{"compound": "gaseous Si(NMe2)(OEt)", "system": "name: (dimethylamido)(ethoxo)silicon", "method": "ωB97M-V without VV10//ωB97X-D3(BJ)", "total dipole moment [D]": 0.71}
{"compound": "indium zinc oxide (amorphous, 1 In per 5 Zn)", "system": "Zn atom (bonded to 4 O; 2.50 Å from the defect) at an O vacancy holding two H (charge +2; as one H on metal and a hydroxyl; the missing O was bonded to 1 In and 3 Zn; nearest metals Zn at 1.9 Å, Zn at 2.2 Å, In at 2.3 Å, Zn at 2.8 Å and Zn at 3.1 Å)", "method": "DFT-r2SCAN", "remark": "not checked against measurements; a learned potential made the glass; without the cell's charged background, about 0.2 eV higher per unit of positive charge; with the core hole its sign may differ", "initial-state Zn 1s core-level binding energy shift relative to the Zn average in the defect-free film [eV]": 0.59, "initial-state Zn 1s core-level binding energy shift relative to the same atom in the defect-free structure [eV]": 0.27}
{"compound": "amorphous In-Ga oxide (In:Ga = 3:1)", "system": "O atom (neighbours Ga at 1.89 Å (which has 5 O), In at 2.16 Å (5 O), In at 2.22 Å (6 O), In at 2.25 Å (5 O); 3.89 Å from the defect) at an O vacancy (charge +2; the missing O was bonded to 1 In and 2 Ga; nearest metals Ga at 2.1 Å, In at 2.3 Å, Ga at 2.8 Å, In at 3.4 Å and Ga at 3.4 Å)", "method": "r2SCAN with a full core hole", "remark": "such values missed their lab check; a learned potential made the glass; includes a lasting rearrangement of the glass", "ΔE_onset (O K-edge XAS, relative to the same atom without the defect) [eV]": -0.09, "shift in the center of gravity of the O K-edge absorption relative to the same atom without the defect [eV]": -0.26}
{"compound": "HCN adsorbed on Al-terminated θ-CuAl2(001)", "method": "optB88-vdW//rev-vdW-DF2", "remark": "the same calculation in rev-vdW-DF2 missed its lab check on binding energies; the surface itself rearranges", "harmonic free energy of adsorption at 10 Pa and 200 °C [eV]": -0.60, "harmonic free energy of adsorption at 10 Pa and 300 °C [eV]": -0.33, "harmonic free energy of adsorption at 10 Pa and 400 °C [eV]": -0.08}
{"compound": "bare Ru(0001)", "system": "I atom (bonded to Hf, and to 3 Ru of the surface; one of 2 alike) of intact adsorbed HfI4, coverage 0.99 per nm²", "method": "r2SCAN+rVV10", "remark": "partly dissociated, with a bond stretched by over 18%", "interatomic distance between bonded I and Hf atoms [Å]": 3.17, "distance from I to the nearest surface Ru atom [Å]": 2.74, "longest I–Ru bond length to the surface [Å]": 2.83, "vertical distance above the highest heavy atom of the adsorbate-free surface [Å]": 2.3}
{"compound": "Ga diffusion along the Σ5(210)[001] STGB in fcc Al", "method": "DFT-PBEsol", "remark": "the same calculation in r2SCAN missed its lab check", "solute segregation energy from the preferred site in bulk aluminum (negative for binding) [eV]": -0.21}
{"compound": "CHCHC adspecies on the Si-terminated (011) surface of IrSi (cell axes b < a < c)", "method": "RPBE//rev-vdW-DF2", "remark": "the same calculation in rev-vdW-DF2 missed its lab check", "formation energy referenced to gas-phase CH4 and H2 [eV]": 4.65}
{"compound": "step in which adsorbed MoH2 and adsorbed H react to give adsorbed MoH and adsorbed H2 on Mo(110)", "method": "optB88-vdW//rev-vdW-DF2", "remark": "the same calculation in rev-vdW-DF2 missed its lab check; only an estimate, as no saddle converged", "E_a relative to separately adsorbed reactants [eV]": 1.23}
{"compound": "first transition state in the aqueous cleavage of the Si-C bond of Si(CH2SiH3)2(OH)-CH2SiH3 (a cluster model of SiC or SiCO) by OH⁻", "system": "3 further explicit waters, etchant at 1 mol/L, associative path; at this point: Si-O forms", "method": "ωB97M-V/SMD//B3LYP-D4", "bond order (Wiberg) of the Si–C linkage to the departing fragment": 0.80, "intrinsic atomic orbital partial charge on the central silicon atom [e]": 1.53, "partial charge on the leaving carbon from intrinsic atomic orbital analysis [e]": -1.07, "Si-O Wiberg bond order (forming bond)": 0.17}
{"compound": "the reactant complex of the gas-phase reaction HfCl4 + cyclo[NHSiH2NHSiH2] → Hf(cyclo[NSiH2NHSiH2])Cl3 + HCl", "system": "singlet; second reactant: a molecular model of a silazane ring of two Si; surface modeled: silicon nitride", "method": "r2SCAN-D4//ωB97X-D3(BJ)", "remark": "not checked against measurements; a structure keeps a stray imaginary mode", "ΔH(298 K) relative to separated reactants [kJ mol⁻¹]": -80.5}
{"compound": "trigonal tellurium", "space_group": "P3_121, no. 152", "system": "interstitial Zn atom, each chemical potential set to the energy per atom of the pure element", "method": "rev-vdW-DF2 with HSE06 band edges", "remark": "an unsure finite-size correction; a lower state may be missing; not checked against measurements", "defect formation energy with E_F halfway between the VBM and CBM [eV]": 0.54, "ground-state defect charge for E_F − E_V = E_g/2 [e]": 2}
{"compound": "an O vacancy with added NH near the interface of amorphous SiO2 on amorphous InGaZnO4 (model 2)", "system": "0.5 Å into the amorphous InGaZnO4 from interface 1", "method": "TASK", "remark": "one site in one model; one charge is only metastable; the passivant doesn't stay bonded at the defect; includes a wider rearrangement of the stack; an unsure charge correction; the same calculation in HSE06 missed its lab check", "+4/+3 trap level above the valence band edge of amorphous InGaZnO4 [eV]": -1.04}
{"compound": "Si(100)-(2×1) with Cl-Si-Si-Cl surface dimers (one Cl per dimer atom)", "system": "reaction MoO2Cl2 → MoO2Cl2(Cl)* (in which the surface's Si-Cl bond parts, with what it took from the surface in brackets), 1.18 nm² supercell", "method": "HSE06-D3(BJ)//r2SCAN+rVV10", "remark": "r2SCAN+rVV10 missed its lab check on barriers", "activation energy from the adsorbed state [eV]": 0.53, "E_TS relative to the separated reactants [eV]": 0.12}
{"compound": "orthorhombic nickel monosilicide", "space_group": "Pnma, no. 62", "system": "Si-on-Ni antisite", "method": "DFT-PBEsol", "remark": "not checked against measurements", "relaxation volume ΔV_rel [Å³]": 5.1, "dE_f/dε for biaxial strain in the (001) plane, tension positive [meV/%]": -116, "strain derivative of the defect formation energy under uniaxial tension along [100] [meV/%]": 23}
{"compound": "cobalt metal", "space_group": "P6_3/mmc, no. 194", "system": "Mo_Co at the prismatic ⟨a⟩ edge dislocation, b = 1/3⟨11-20⟩, line direction [0001], slip plane (1-100), one defect per 8.2 Å of dislocation line", "method": "RPBE", "distance between Mo and its closest neighboring atom in the bulk [Å]": 2.54, "Löwdin charge of Mo in the bulk [e]": -0.10, "Hirshfeld magnetic moment of Mo in the bulk [μB]": 0.69}
{"compound": "interstitial Ir in amorphous Si3N4", "system": "q = +2, ensemble mean over amorphous models, lowest-energy site in each", "method": "DFT-r2SCAN", "remark": "a learned potential made the glass; the guest binds to a flaw of the glass in some cells", "QTAIM charge of Ir [e]": 0.41, "net spin moment [μB]": 1}
{"compound": "hydrogen interstitial near the heterointerface of an amorphous HfO2 film on amorphous Al2O3", "system": "host a-Al2O3, depth from interface 2: 1.9 Å, bonded neighbors: 1 O at q = +1, 2 Hf at q = -1, Fermi level: VBM of a-HfO2, reservoir: H2 molecules", "method": "DFT-r2SCAN", "remark": "one site in one model; not checked against measurements", "formation energy for a defect charge of +1 [eV]": -1.91}
{"compound": "a-In–Ga–Zn–O with cation ratio In:Ga:Zn = 1:3:6", "system": "Ga atom (bonded to 5 O at 1.88 to 2.06 Å), no defects, quench #3", "method": "r2SCAN with semicore states", "remark": "such values missed their lab check; a learned potential made the glass", "C_Q (e²qQ/h) of ⁷¹Ga [MHz]": -6.6}
{"compound": "tungsten silicide", "space_group": "I4/mmm, no. 139", "system": "suspended (110)-oriented film, 2.27 nm in thickness,, thickness 10 ML, temperature 300 K, current direction [1-10]", "method": "PBEsol on rescaled r2SCAN geometries", "remark": "not checked against measurements", "ballistic conductance per unit width at E − E_F = -0.2 eV [G₀/nm]": 9.30, "ballistic conductance per unit width at E − E_F = -0.1 eV [G₀/nm]": 8.42, "ballistic conductance per unit width at E − E_F = +0.1 eV [G₀/nm]": 10.9, "ballistic conductance per unit width at E − E_F = +0.2 eV [G₀/nm]": 10.6}
{"compound": "pristine GaN(10-10)", "system": "surface Ga atom (bonded to 3 N, and to O of the adsorbate; level with the adsorbate-free surface's top heavy atom) beside the adsorbed product of the step MoO2Cl2 → MoO2Cl* + Cl*, adsorbed at a surface density of 1.01 × 10¹⁴ per cm²", "method": "r2SCAN ΔSCF on r2SCAN+rVV10 geometries", "remark": "its lab check passed, but had no case like this; the product may have lower forms", "ΔE_B(Ga 2p3/2) relative to the substrate line [eV]": 0.16, "Ga 2p3/2 XPS shift due to initial-state effects, measured from the substrate's own peak [eV]": -0.02, "core-hole screening contribution to the Ga 2p3/2 BE shift relative to the substrate signal [eV]": 0.18}
{"compound": "bare Cu(111) vs. a-Al2O3 (7.2 OH/nm²)", "system": "initial uptake of trimethylaluminium after the inhibitor bis(dimethylamino)dimethylsilane (100 Pa; a layer with a one-molecule gap in each cell wherever it stays), precursor partial pressure 10 Pa", "method": "transition-state theory on optB88-vdW//r2SCAN+rVV10 (no better than guessing on published processes)", "remark": "r2SCAN+rVV10 missed its lab check on sticking probabilities; first steps on ideal surfaces, not a film's selectivity; one patch of a glass that a learned potential made; the limits are for a further step that takes 1 s or no time; the slab has a lower form; this approach missed its lab check on selectivity", "lower bound on the uptake rate on Cu(111) relative to that on Al2O3 at 150 °C, as log10": -8.7, "upper estimate of log10 of the uptake rate on Cu(111) relative to Al2O3 at 150 °C": 0.0}
{"compound": "gas-phase reaction HF + cyclo[NHSiH2NHSiH2] → NH2SiH2NHSiH2F", "system": "second reactant: a molecular model of a silazane ring of two Si; surface modeled: silicon nitride", "method": "r2SCAN-D4//ωB97X-D3(BJ)", "remark": "not checked against measurements; a structure keeps a stray imaginary mode", "activation enthalpy ΔH‡ at 298 K for the singlet pathway from isolated reactants [kJ mol⁻¹]": 17.5}
{"compound": "diamond-cubic Ge", "space_group": "Fd-3m", "system": "interstitial H, charge +1, no free-carrier scattering, 1e20 defects/cm³", "method": "PBEsol (partly with r2SCAN force constants) + T-matrix and Boltzmann transport", "remark": "the same calculation in r2SCAN missed its lab check on dopants that give free carriers; the host's gap nearly or wholly closes in this functional; rough, as an atom is too loosely held to be harmonic", "lattice thermal conductivity at room temperature with a boundary scattering length of 20 nm [W/(m·K)]": 6.55, "lattice thermal conductivity at room temperature with a boundary scattering length of 100 nm [W/(m·K)]": 13.2, "lattice thermal conductivity at room temperature with a boundary scattering length of 1000 nm [W/(m·K)]": 24.1}
{"compound": "dried amorphous SiO2, with strained, exposed Si and 1.4 free OH per nm²", "system": "O atom (in C5H7O2; bonded to C, and to Si of the surface; O-C 1.30 Å, O-surface Si 1.74 Å) of reacted acetylacetone (enol) (split into C5H7O2 (on Si) and H (on O)), coverage 0.69 per nm²", "method": "HSE06 ΔSCF on r2SCAN+rVV10 geometries", "remark": "its lab check passed, but had no case like this; one small patch, and a learned potential made the glass; the surface is metastable, as it has a lower form; other products may be lower", "O 1s core ionization energy (relative to the vacuum level of the surface with no adsorbate, calibrated using one experimental peak) [eV]": 539.15, "ΔE_B(O 1s) relative to the substrate line [eV]": 0.99}
{"compound": "gaseous GeH2(thf)", "system": "name: dihydrido(tetrahydrofuran)germanium", "method": "binary-encounter-Bethe (BEB) theory on Hartree-Fock orbitals with an ωB97M-V threshold", "remark": "not checked against measurements", "maximum total ionisation cross section by electron impact [Å²]": 15.7, "electron impact energy at maximum σ_ion [eV]": 70}
{"compound": "tetragonal P42/nmc ZrO2 with Ni substituting 6.25% of the cation sites and charge-compensating vacancies on 3.12% of the O sites", "system": "σ = 0, single SQS configuration, Zr30Ni2O62", "method": "r2SCAN+rVV10", "remark": "this method missed its lab check", "mean strain-clamped static permittivity, electronic plus ionic": 38.2, "minimum principal static dielectric constant (clamped, constant strain)": 20.1, "intermediate principal static κ at fixed strain": 46.4, "ε_max^S (static, largest principal value)": 47.9}
{"compound": "gaseous ZnH(hmds)", "system": "name: (bis(trimethylsilyl)amido)hydridozinc", "method": "r2SCAN-D4//ωB97X-D3(BJ)", "remark": "not checked against measurements", "vertical ionisation energy (VIE) [eV]": 8.09, "adiabatic ionisation energy [eV]": 7.80}
{"compound": "anatase TiO2", "system": "(112) film at -2% biaxial strain, space group C2/c", "method": "r2SCAN+rVV10", "remark": "not checked against measurements", "average Ti bond length [Å]": 1.937, "minimum bond length around Ti [Å]": 1.915, "effective number of neighbours coordinating titanium": 6, "maximum atomic displacement of Ti relative to its ideal position [Å]": 0.05, "maximum atomic displacement of O relative to its ideal position [Å]": 0.04}
{"compound": "wurtzite ZnO co-doped with Na (4.17% of cation sites) and Sc (4.17% of cation sites)", "system": "zero pressure, one Zn44Na2Sc2O48 SQS, single-domain state", "method": "DFT-r2SCAN", "remark": "the same calculation in r2SCAN+rVV10 missed its lab check", "piezoelectric tensor component d33 [pm/V]": 14.7, "piezoelectric tensor component d31 [pm/V]": -6.9, "piezoelectric tensor component d15 [pm/V]": -12.6, "effective piezoelectric coefficient d33,f of a clamped film along c [pm/V]": 7.03}
{"compound": "freestanding HfO2 membrane with (111) faces and 5 cation layers, derived from the polar oIII polymorph (Pca2_1)", "system": "top and bottom surfaces each with 1 adsorbed NH3 per 45 Å² cell, polar direction c", "method": "PBEsol on r2SCAN+rVV10 geometries", "remark": "not checked against measurements", "ΔE_bulk of the parent phase relative to the m-phase (P21/c) [meV per cation]": 60.0}
{"compound": "amorphous In-Ga-Zn oxide (In:Ga:Zn = 3:2:1)", "system": "Zn atom (bonded to 4 O and 1 H; to 4 O without the defect; 2.19 Å from the defect) at an O vacancy holding two H (charge +2; as one H on metal and a hydroxyl; the missing O was bonded to 2 In, 1 Ga and 1 Zn; nearest metals Ga at 1.9 Å, Zn at 2.4 Å, In at 2.7 Å, In at 3.0 Å and In at 3.7 Å)", "method": "HSE06 on r2SCAN geometries", "remark": "such values missed their lab check; a learned potential made the glass", "⁶⁷Zn quadrupolar coupling constant C_Q [MHz]": 32.6}
{"compound": "product-side complex on the gas-phase ligand-exchange pathway from NbCl5 + AlH(CH3)2 to NbHCl4 + Al(CH3)2Cl", "system": "spin-zero state", "method": "PW6B95-D3(BJ)//ωB97X-D3(BJ)", "remark": "not checked against measurements", "ΔH(298 K) relative to separated reactants [kJ mol⁻¹]": -141.9}